Simulation summary

Y3SiN (space group Pm-3m, no. 221) was studied in N12-SX, where its calculated band gap equals 0.00 eV.
Within HISS, n-butane (C4H10) (at a pressure of 4 GPa) is found to have a calculated band gap of 9.86 eV.
Within LDA (VWN), CoTi (space group Pm-3m, no. 221) (-3.6% axial strain along [111] at fixed cross-section) is found to have a calculated band gap of 0.00 eV. Experimentally, unstrained CoTi (Pm-3m) has a band gap of 0 eV (a metal, no gap).
GaAlZn4O7 (space group P63/mmc, no. 194) was studied in revTPSS, where its calculated band gap equals 1.21 eV.
Within HISS, SiTe2 (space group Pa-3) (+0.8% uniaxial strain along [111]) is found to have a calculated band gap of 0.00 eV.
Within HLE16, Ba2ZnF6 (space group I4/mmm) (-1% biaxial strain in the (110) plane) is found to have a calculated band gap of 7.62 eV.
Within B1WC, Zn2Mg2SSe2Te (space group Amm2, no. 38) is found to have a calculated band gap of 1.86 eV.
Within DFT-LDA, Ag3Ni2Y3 (space group P-62m, no. 189) (+2% (0001) biaxial strain, out-of-plane dimension fixed) is found to have a calculated band gap of 0.00 eV.
Within r2SCAN meta-GGA, SnGe2SeTe2 (space group Cm, no. 8) is found to have a calculated band gap of 0.50 eV.
Ta6PtAl2 (space group P-62m) was studied in WC, where its calculated band gap equals 0.00 eV.
ordered Hg0.5Zn0.5O (space group R-3m, no. 166) (-2.4% (10-10) biaxial strain, out-of-plane dimension fixed) was studied in HSE06 hybrid DFT, where its calculated band gap equals 2.43 eV.
Within HSE06 hybrid DFT, MgSrSi (space group Pnma, no. 62) is found to have a calculated band gap of 0.36 eV.
YNi3Si2 (space group P6/mmm) was studied in vdW-DF-cx, where its calculated band gap equals 0.00 eV.
Ti2CaBaO6 (space group P4/mmm, no. 123) was studied in HSE06 hybrid DFT, where its calculated band gap equals 3.28 eV.
Sn2Au3Ni3 (space group Pm, no. 6) was studied in vdW-DF-cx, where its calculated band gap equals 0.00 eV.
Within HSE06 hybrid DFT, Bi2PbTe2Se2 (space group P2/m, no. 10) (+3% axial strain along [100] at fixed cross-section) is found to have a calculated band gap of 0.81 eV.
Within HISS, MoZnN2 (space group P63/mmc, no. 194) is found to have a calculated band gap of 1.29 eV.
W2MoSe6 (space group P-6m2) (at 1 GPa) was studied in DD-RSH-CAM, where its calculated band gap equals 1.42 eV.
Within HSE06 hybrid DFT, Rb2Sb2TeSe3 (space group P1, no. 1) is found to have a calculated band gap of 1.95 eV.
Within BLYP, Al4CoRhPt2 (space group Cmmm, no. 65) is found to have a calculated band gap of 0.00 eV.
Sc5Ga3 (space group P4/mmm) was studied in TM, where its calculated band gap equals 0.00 eV.
AlIn4PSb4 (space group R3m, no. 160) was studied in GGA-PBEsol, where its calculated band gap equals 0.00 eV.
Within sX-LDA, Li2PbSn (space group F-43m) is found to have a calculated band gap of 0.00 eV.
Within DD-r2SCANH, K4Au2PBi (space group Amm2) (+1% uniaxial strain along [100]) is found to have a calculated band gap of 1.80 eV.
Ni3Pd3AgBi (space group Amm2) (no spin) was studied in HSE06 hybrid DFT, where its calculated band gap equals 0.00 eV.
Within HISS, CaNi2Pd2Ga6 (space group Amm2) is found to have a calculated band gap of 0.00 eV.
Within evGW@r2SCAN, C8H10INO (space group P-1, no. 2) is found to have a calculated band gap of 5.64 eV.
Within DFT-LDA, Ge3SSe5 (space group P31m) is found to have a calculated band gap of 0.00 eV.
Within HSE06 hybrid DFT, ordered GeSe0.25Te0.75 (space group Pm, no. 6) (at a pressure of 6 GPa) is found to have a calculated band gap of 0.27 eV.
Al2Ru3B2 (space group Cmmm, no. 65) was studied in r2SCAN meta-GGA, where its calculated band gap equals 0.00 eV.
Within mTASK, AuIrBa2 (space group R3m, no. 160) (+2.4% (0001) biaxial strain, out-of-plane dimension fixed) is found to have a calculated band gap of 0.00 eV.
Within BEEF-vdW, Fe2VC (space group Pna21, no. 33) (uniaxial [100] strain of -2.25%) is found to have a calculated band gap of 0.00 eV.